| formula | system | functional | remark | shortest Br-H···N hydrogen bond length, from adsorbate H to acceptor N [angstrom] | largest change in Br-H bond length on adsorption [angstrom] |
|---|---|---|---|---|---|
| HBr on Si-H- and NH-terminated β-Si3N4(0001) (6.0 and 6.0 per nm², respectively) | coverage 0.67 per nm², intact | r2SCAN+rVV10 | at best metastable, as a reacted form is lower in r2SCAN+rVV10 | 1.78 | 0.069 |